Calculations on chlorotrimethylsilane adsorbed on bare Ru(0001) (1.01 nm² cell) with r2SCAN+rVV10 yield a minimum interatomic distance between Cl of the adsorbed molecule and Ru of the substrate surface of 2.54 Å and a net molecular charge in the adsorbed state (Bader partitioning) of 0.01 e.

Calculations on HfCl4 adsorbed on a full inhibitor layer of acetylacetone (enol) (bound by Hacac + OH* → C5H7O2* + H2O; 2.5 per nm²) on amorphous RuO2 film on Ru(0001) bearing 3.8 OH/nm² (model of the native oxide on Ru) (simulation cell cross-section 1.57 nm²) with r2SCAN+rVV10 (remark: one patch of a glass that a learned potential made) yield a minimum interatomic distance between Cl of the adsorbed molecule and Ru of the substrate surface of 2.40 Å, a minimum interatomic distance between Hf of the adsorbed molecule and O of the substrate surface of 2.11 Å, a height of the precursor Hf atom above the topmost heavy atom of the undisturbed layer of -2.9 Å and a net molecular charge in the adsorbed state (Bader partitioning) of 0.09 e.